Crystal & Symmetry & Case & Theory & Result \\
\hline
K2PtC2 & P-3m1 & (11-20) surface, 10.2 Å film & HSE06@PBE & ionization potential 2.98 eV \\
YAlN$_2$ & #166 & (11-20) slab, 9.6-Å-thick slab & revTPSS & ionization potential 3.21 eV \\
L11 PtCu & R-3m & (11-20) surface, 5.5 Å film & DFT-PBE & mean distance to the nearest neighbour 2.594 Å; distance between the film's outermost nuclei 4.009 Å; shortest distance between two atoms 2.575 Å \\
Li$_3$As & #191 & (11-20) slab, 6.8-Å-thick slab & r2SCAN+D3(BJ) & ionization potential 4.07 eV \\
hcp Ni & #194 & (0001) slab, 22.1-Å-thick slab & DFT-PBEsol & density of states within about 0.2 eV of the Fermi level 1.976 states/eV per atom; spin polarisation near the Fermi level -83.26 %; largest spin moment on one atom 0.751 μB \\
Cu3Rh & Pm-3m & - & DFT-PBE & density of states within about 0.4 eV of the Fermi level 0.800 states/eV per atom; highest zone-centre vibration of the computed cell 238.9 cm⁻¹; energy of mixing from Rh and Cu in the Fm-3m structure 47.68 meV/atom \\
AlCu & #166 & neutral Cu-on-Al antisite defect (Cu$_{Al}$), Cu-rich limit, 32-atom supercell & PET-OMat-S (machine-learned potential) & formation energy -0.29 eV \\
Hf4CN3 & Pm-3m & - & DFT (LDA) & volume 11.3 Å³ per atom \\
InGaAlP$_3$ & #156 & (11-20) slab, 4.0-Å-thick slab & DFT-PBE & ionization potential 5.72 eV \\
In5P3As2 & Cm & neutral P vacancy (site 2 of 3), 30-atom cell & HSE06+D3(BJ) & largest spin moment on one atom 0.164 μB \\
ScInAlGaO$_6$ & #146 & - & GW (G₀W₀@PBE) & computed band gap 4.93 eV \\
KCoO$_2$ & #67 & Ca-for-K substitution (Ca$_{K}$), on 1 of 8 sublattice sites & DFT-PBEsol & lattice constant a 5.288 Å; lattice constant b 5.287 Å; lattice constant c 7.729 Å; mean distance from the doped site to its 5 nearest neighbours 2.379 Å; change in volume per atom -2.637 % \\